Simulation summary

According to ωB97X-D3(BJ), the transition state for the gas-phase protolysis reaction BF3 + HCl → BClF2 + HF (singlet path) has a r_B–F (breaking bond) of 1.55 Å, a Mayer bond index of the breaking B···F bond of 0.68, a r_H–Cl (breaking bond) of 1.57 Å, a Mayer bond index of the breaking H···Cl bond of 0.48, a B···Cl separation in the nascent bond of 2.02 Å and a MBO of the forming B–Cl bond of 0.77. At the r2SCAN level, cubic Cu (copper) (space group Fm-3m, cubic) (in uniaxial strain normal to (100), lateral lattice held) shows a spacing of the Cu-Cu neighbours stretched most by the load at 0% strain in tension of 2.527 Å, a spacing of the Cu-Cu neighbours stretched most by the load at 1.2% strain in tension of 2.542 Å, a spacing of the Cu-Cu neighbours stretched most by the load at 3% strain in tension of 2.565 Å, a spacing of the Cu-Cu neighbours stretched most by the load at 6% strain in tension of 2.604 Å, a spacing of the Cu-Cu neighbours stretched most by the load at 9% strain in tension of 2.643 Å and a spacing of the Cu-Cu neighbours stretched most by the load at 12% strain in tension of 2.683 Å.